Simulation summary

β-gallium oxide in #12, S$_\text{O}$-S$_\text{O}$ complex, charge +2, on the O site with 3 Ga at 1.84 to 1.94 Å, atom: S with 1 S at 2.06 Å and 3 Ga at 2.27 to 2.60 Å, part of the defect | PBEsol ΔSCF on r2SCAN geometries (remark: such values missed their lab check, which had only other elements) | S 2p core-level binding energy shift relative to substitutional S on the O site in charge state 0 2.28 eV